Simulation summary

When Ba2ZrPbO6 (P4/mmm) (-1.5% biaxial strain in the (001) plane) is calculated with DFT (PBEsol) (remark: doubtful: the gap is so narrow that the bands may be inverted), the harmonic average of the effective mass of holes over crystal directions is 1.387 m_0.

When ZrTiS4 (Pmmn) is calculated with DFT (PBE), the harmonic average of the effective mass of holes over crystal directions is 0.362 m_0.